DFT results

formula & system & theory & remark & Hirshfeld charge on the Ru in the product [e] \\
\hline
gas-phase oxidative-addition pathway from RuH2(PF3)3 + NH3 to RuH3(NH2)(PF3)3 & - & ωB97X-D3(BJ) & a species has a lower, rearranged form; a species is a high-lying triplet, not what would really form & 0.03 \\
oxidative addition Ru(tmm)(CO)2(g) + GeH4(g) → RuH(GeH3)(tmm)(CO)2(g) & tmm: trimethylenemethane & ωB97X-D3(BJ) & a species has a lower, rearranged form; the bond is only partly broken in the product & 0.27 \\